First-principles data

| Formula | Symmetry | System | Theory | Result | lab value |
|---|---|---|---|---|---|
| CuGePS | R3m | +1.12% shear strain between [1-100] and [11-20] | r2SCAN | frequency of the lowest Γ-point optical mode (negative values denote imaginary frequencies) 76.38 cm^-1 | - |
| antifluorite Li2O | - | - | PBEsol | frequency of the lowest Γ-point optical mode (negative values denote imaginary frequencies) 450.5 cm^-1; average lattice thermal conductivity at room temperature 20.80 W m⁻¹ K⁻¹; κ_l,avg (300 K, no isotope scattering) 21.51 W m⁻¹ K⁻¹ | - |
| Sr2ThAg2S5 | C2/m | - | SG4 | frequency of the lowest Γ-point optical mode (negative values denote imaginary frequencies) 49.61 cm^-1 | - |
| ScCu3Al2O6 | P-3m1 | - | PET-MAD-S 1.6 (machine-learned potential) | frequency of the lowest Γ-point optical mode (negative values denote imaginary frequencies) 52.04 cm^-1 | - |
| wurtzite SiC | - | - | PBEsol | frequency of the lowest Γ-point optical mode (negative values denote imaginary frequencies) 252.1 cm^-1; average lattice thermal conductivity at room temperature 492.7 W m⁻¹ K⁻¹; κ_L (⊥ c, 300 K) 514.5 W m⁻¹ K⁻¹; lattice contribution to the c-axis thermal conductivity at room temperature 449.2 W m⁻¹ K⁻¹; κ_l,avg (300 K, no isotope scattering) 558.2 W m⁻¹ K⁻¹ | SiC (4H, P63mc): thermal conductivity = 345 W/(m K) (single crystal, along c, 300 K, semi-insulating); SiC (6H, P63mc): thermal conductivity = 490 W/(m K) (single crystal, in the basal plane, 300 K, high purity); SiC (phase not stated): thermal conductivity = 4.9 W/(cm K) (300 K) |
| CuZnHgBTe4 | I-4 | - | r2SCAN | frequency of the lowest Γ-point optical mode (negative values denote imaginary frequencies) 38.31 cm^-1 | - |
| SnPbGe2 | Pmc21 | - | PET-OMAD-S (machine-learned potential) | frequency of the lowest Γ-point optical mode (negative values denote imaginary frequencies) 18.20 cm^-1 | - |
| Cs2AgBiCl6 double perovskite | - | - | r2SCAN | frequency of the lowest Γ-point optical mode (negative values denote imaginary frequencies) 14.58 cm^-1; mean clamped-ion dielectric constant 3.782; n_∞ (orientational average) 1.945; extraordinary minus ordinary refractive index 0.000 | - |
| Ni6BSn2 | Fm-3m | - | HSE12 | frequency of the lowest Γ-point optical mode (negative values denote imaginary frequencies) 98.45 cm^-1 | - |
| In4AlAs4Sb | R3m | - | PBEsol | frequency of the lowest Γ-point optical mode (negative values denote imaginary frequencies) 27.04 cm^-1; average lattice thermal conductivity at room temperature 8.819 W m⁻¹ K⁻¹; κ_L (⊥ c, 300 K) 10.28 W m⁻¹ K⁻¹; κ_l,avg (300 K, no isotope scattering) 8.835 W m⁻¹ K⁻¹ | - |
| Li2PdF3Br | Amm2 | - | SevenNet-0 (machine-learned potential) | frequency of the lowest Γ-point optical mode (negative values denote imaginary frequencies) -46.78 cm^-1 | - |
| K2NiF4-type Rb2ZnF4 | - | - | PBEsol | frequency of the lowest Γ-point optical mode (negative values denote imaginary frequencies) 75.71 cm^-1 | - |
| Al3B2P5 | R3m | - | PET-MAD-S 1.6 (machine-learned potential) | frequency of the lowest Γ-point optical mode (negative values denote imaginary frequencies) 82.66 cm^-1; average lattice thermal conductivity at room temperature 41.72 W m⁻¹ K⁻¹; κ_L (⊥ c, 300 K) 45.03 W m⁻¹ K⁻¹; κ_l,avg (300 K, no isotope scattering) 42.05 W m⁻¹ K⁻¹ | - |
| Sr2MnSnO6 | I4/m | - | PET-OMat-S (machine-learned potential) | frequency of the lowest Γ-point optical mode (negative values denote imaginary frequencies) -43.84 cm^-1 | - |
| VCo3Al2 | P4/mmm | -1.2% uniaxial strain along [001] | PET-OMat-S (machine-learned potential) | frequency of the lowest Γ-point optical mode (negative values denote imaginary frequencies) 151.1 cm^-1 | - |
| YAuSTe | R-3m | - | BEEF-vdW | frequency of the lowest Γ-point optical mode (negative values denote imaginary frequencies) -41.76 cm^-1 | - |
| BaPt2Zn2 | I4/mmm | - | PBEsol | frequency of the lowest Γ-point optical mode (negative values denote imaginary frequencies) 60.37 cm^-1 | - |
| RbCsTe | P4/nmm | - | PBEsol | frequency of the lowest Γ-point optical mode (negative values denote imaginary frequencies) 23.80 cm^-1; mean clamped-ion dielectric constant 4.216; n_∞ (orientational average) 2.053 | - |
| 2H-WSe2 | P63/mmc | +4.5% shear strain between [11-20] and [0001] | HSE06+D3 | frequency of the lowest Γ-point optical mode (negative values denote imaginary frequencies) 16.09 cm^-1 | - |
| RbAsS2 | Cc | +2% biaxial strain in the (010) plane | PBEsol | frequency of the lowest Γ-point optical mode (negative values denote imaginary frequencies) 29.62 cm^-1; mean clamped-ion dielectric constant 4.283; n_∞ (orientational average) 2.069 | - |
| MgCd2ZnSe4 | R3m | - | MACE-MPA-0 (machine-learned potential) | frequency of the lowest Γ-point optical mode (negative values denote imaginary frequencies) 28.16 cm^-1 | - |
| α′-Ag3In | Pm-3m | - | PET-OMat-S (machine-learned potential) | frequency of the lowest Γ-point optical mode (negative values denote imaginary frequencies) 84.50 cm^-1 | - |
| MoIr5 | Cmmm | on the lattice of CrIr5 | MACE-MPA-0 (machine-learned potential) | frequency of the lowest Γ-point optical mode (negative values denote imaginary frequencies) 111.2 cm^-1 | - |
| NaKCd2As2 | P4mm | - | PBEsol | frequency of the lowest Γ-point optical mode (negative values denote imaginary frequencies) 67.07 cm^-1 | - |